Compound  Symmetry  System  Theory  Remark  Result  experiment
CuCo2Al3  P4/mmm  -  HSE  -  bulk modulus 165 GPa  -
YRh₂NiB  P4/mmm  +2% uniaxial strain along [100]  HSE  -  volume 13.9 Å3/atom  -
ScNbSe₄  C2/m  -  HSE  -  calculated electronic band gap 0.72 eV  -
In₃BNSb₃  R3m  -  AM05  -  D(E) averaged from about 0.2 eV below to about 0.2 eV above EF 0.283 states/eV per atom  -
laitakarite (Bi₄Se₃)  -  -4.5% uniaxial strain along [1-100]  r²SCAN+D3(BJ)  without LO-TO splitting  highest Γ-point phonon frequency 173 cm^-1  -
Nb₂As  I4/mmm  -  PET-OMat-S (machine-learned potential)  doubtful: the cell is unstable against strain in DFT  C11 148.7 GPa; C12 191.8 GPa; C13 145.9 GPa; C33 301.9 GPa; C44 55.38 GPa  -
In3GaTe2SeS  Cm  +2.25% shear strain between [001] and [010]  HSE06+D3(BJ)  -  calculated min. direct gap 1.134 eV; strain energy 1.174 meV per atom; shear stress 0.564 GPa  -
W₃RuN₄  P3m1  -  GGA-PBEsol  -  ΔHf -0.08 eV/atom  -
VRuPtPd  Pmmm  on the lattice of TaRuPtPd  HSE  -  D(E) averaged from about 0.2 eV below to about 0.2 eV above EF 0.686 states/eV per atom; avg. Fermi velocity vF 3.920 10⁵ m/s  -
NiGe  P213  -  r²SCAN  -  bulk modulus 150 GPa  -
OsSi4As4  P1  -  r²SCAN  -  volume 18.9 Å3/atom  -
Ta₆AgPd₃  Amm2  -  PET-OMAD-S (machine-learned potential)  -  lowest optical-branch frequency at the BZ center (negative for an imaginary mode) 53.01 cm^-1  -
CsNaCdSe2  I-4m2  -  LDA  -  volume 28.0 Å3/atom  -
In₃Al₂P₃Sb₂  R3m  +0.75% shear strain between [11-20] and [0001]  LDA  -  strain energy 0.124 meV per atom; shear stress 0.203 GPa  -
Nb₆VPt  Pm3̄  -  GGA-PBEsol  -  D(E) averaged from about 0.2 eV below to about 0.2 eV above EF 1.334 states/eV per atom; Hill-averaged shear modulus GH 79.13 GPa; E_VRH 210.4 GPa; C11 346.1 GPa; C12 135.8 GPa; C44 65.33 GPa  -
YCuOTe  P4/nmm  -  GGA-PBEsol  -  ρ 6.827 g cm⁻³; average nearest-neighbor distance 2.436 angstrom; lattice constant a 3.946 angstrom; c 9.247 angstrom; mean bond length between the Te site and its 4 nearest neighbours 2.628 angstrom  -
Li₂TlPO₄  I4̄2m  -  r²SCAN  -  volume 12.5 Å3/atom  -
K₂Li₂ZrSe₄  C222  -  r²SCAN  -  volume 28.8 Å3/atom  -
Rb₂CaCl₂I₂  I4/mmm  +2% biaxial strain in the (001) plane  HSE  -  calculated electronic band gap 5.09 eV  -
Mg2Cd3S5  R3m  +0.75% biaxial strain in the (0001) plane  r²SCAN  -  lowest optical-branch frequency at the BZ center (negative for an imaginary mode) 32.04 cm^-1; ε∞ (isotropic average) 4.712; n_avg (long-wavelength limit, mean over directions) 2.171; optical birefringence (extraordinary minus ordinary) -0.024  -
zirconium germanate  Cmmm  -  r²SCAN  -  CBM effective mass 0.40 mₑ  -
Hg₂ZnSSe₂  Imm2  -  Stillinger-Weber (force field)  -  bulk modulus 64 GPa  -
InGa2AlAs4  Amm2  -2% uniaxial strain along [100]  HSE  -  lattice constant a 4.011 angstrom; cell parameter along the b axis 8.188 angstrom; c 11.70 angstrom; ρ 5.022 g cm⁻³; average nearest-neighbor distance 2.473 angstrom; minimum first-shell coordination distance d_min of Ga 2.443 angstrom  -
LaTeF  P4/nmm  -  LDA  -  C13 65.49 GPa; C33 106.0 GPa; C44 51.03 GPa; ν_VRH 0.285; vL (polycrystal) 4.394 km/s; speed of sound (shear waves, polycrystal) 2.410 km/s  -
TaPt₃  Fmmm  -  WC  -  D(E) averaged from about 0.4 eV below to about 0.4 eV above EF 0.447 states/eV per atom  -
Cd₂BeZnS₃Se  Pm  -  LDA  -  calculated electronic band gap 1.07 eV  -
La₂N  P3̄m1  -  SevenNet-l3i5 (machine-learned potential)  doubtful: it relaxed to a cell whose proportions differ from the given one's by over 8%  lowest optical-branch frequency at the BZ center (negative for an imaginary mode) 47.39 cm^-1  -
MgPb₄TeS₃Se  Cm  -  HSE  -  ΔHf -0.68 eV/atom  -
HfSe  P6̄m2  -  LAK  -  volume 19.8 Å3/atom  -
YCuAl5  P4/mmm  -  GGA-PBEsol  -  ΔHf -0.29 eV/atom  -
A15 Nb₃Si  Pm3̄n  -0.5% uniaxial strain along [110]  WC  -  calculated electronic band gap 0.00 eV  unstrained Nb3Si (A15, Pm-3n): band gap 0 eV (a metal, no gap)
Ge3C  P3m1  -1.6% biaxial strain in the (10-10) plane  TASK  -  D(E) averaged from about 0.2 eV below to about 0.2 eV above EF 0.091 states/eV per atom  -